We ran rigid-ion Morse (force field) on CoZn5O6 (P3m1) (under biaxial strain of +2% in the (0001) plane, other dimensions fixed) and found that its energy difference ΔE with respect to the unstrained lattice is 9.327 meV per atom and its ⟨σ∥⟩ (tension positive) is 6.082 GPa.
When rhombohedral WS2 (strained +2.4% in shear between [1-100] and [0001]) is calculated with DFT (LDA), the energy difference ΔE with respect to the unstrained lattice is 0.841 meV per atom and the shear stress is 0.673 GPa.
We ran PET-MAD-S 1.6 (machine-learned potential) on In2TeS (Fmmm) (-2% biaxial strain in the (100) plane) and found that its energy difference ΔE with respect to the unstrained lattice is 2.739 meV per atom and its ⟨σ∥⟩ (tension positive) is -0.757 GPa.
We ran DFT-PBEsol on ordered Y3In0.5Al0.5N4 (C2/m) (ε_[100] = +0.75%, uniaxial) and found that its energy difference ΔE with respect to the unstrained lattice is 0.699 meV per atom and its applied uniaxial stress (σ > 0 for tension) is 2.245 GPa.
When ordered Ga0.5Al0.5As0.5Sb0.5 (R3m) (strained +1.5% in shear between [1-100] and [11-20]) is calculated with DFT-PBEsol, the energy difference ΔE with respect to the unstrained lattice is 0.688 meV per atom and the shear stress is 0.574 GPa.
When CuPt-ordered InAs0.5Sb0.5 ((11-20) in-plane biaxial strain of -0.8%) is calculated with DFT-PBEsol, the energy difference ΔE with respect to the unstrained lattice is 1.147 meV per atom and the ⟨σ∥⟩ (tension positive) is -0.732 GPa.
We ran rigid-ion Morse (force field) on MgZnO2 (R3m) (-1.2% biaxial strain in the (0001) plane) and found that its energy difference ΔE with respect to the unstrained lattice is 2.546 meV per atom and its ⟨σ∥⟩ (tension positive) is -2.897 GPa.
We ran CHGNet 0.3.0 (machine-learned potential) on BaYCuCoO5 (P4mm) (ε_[100] = +1%, uniaxial) and found that its energy difference ΔE with respect to the unstrained lattice is 0.414 meV per atom and its applied uniaxial stress (σ > 0 for tension) is 0.963 GPa.
We ran CHGNet 0.3.0 (machine-learned potential) on ordered InP0.5Sb0.5 (R3m) (uniaxial strain ∥ [0001]: +1.5%, transverse dimensions constant) and found that its energy difference ΔE with respect to the unstrained lattice is 1.517 meV per atom and its applied uniaxial stress (σ > 0 for tension) is 0.999 GPa.
We ran rigid-ion Morse (force field) on GeSi2O6 (C222) (ε_[001] = -0.5%, uniaxial) and found that its energy difference ΔE with respect to the unstrained lattice is 0.102 meV per atom and its applied uniaxial stress (σ > 0 for tension) is -0.432 GPa.
When NaLaHfSnO6 (I-4) (+1.6% uniaxial strain along [110]) is calculated with DFT (r2SCAN), the energy difference ΔE with respect to the unstrained lattice is 2.376 meV per atom and the applied uniaxial stress (σ > 0 for tension) is 3.822 GPa.
We ran DFT (r2SCAN) on PtCuAsS2 (Cmc21) (+1.2% uniaxial strain along [010]) and found that its energy difference ΔE with respect to the unstrained lattice is 1.036 meV per atom and its applied uniaxial stress (σ > 0 for tension) is 1.526 GPa.
When a sheet of TiSn2S6 (biaxial in-plane strain ε = -0.75%) is calculated with DFT-PBEsol, the energy difference ΔE with respect to the unstrained lattice is 1.544 meV per atom and the average in-plane stress σ2D (+ tensile, − compressive) is -0.695 N/m.
We ran rigid-ion Morse (force field) on Ba2TiSnO6 (P4mm) ((001) in-plane biaxial strain of -1%) (remark: doubtful) and found that its energy difference ΔE with respect to the unstrained lattice is 2.269 meV per atom and its ⟨σ∥⟩ (tension positive) is -2.767 GPa.
When YBiV2O8 (I-4m2) ((110) in-plane biaxial strain of -3%) is calculated with CHGNet 0.3.0 (machine-learned potential), the energy difference ΔE with respect to the unstrained lattice is 8.853 meV per atom and the ⟨σ∥⟩ (tension positive) is -3.329 GPa.
When In2PAs (R3m) (+2% uniaxial strain along [11-20]) is calculated with GFN1-xTB (tight binding), the energy difference ΔE with respect to the unstrained lattice is 1.816 meV per atom and the applied uniaxial stress (σ > 0 for tension) is 1.073 GPa.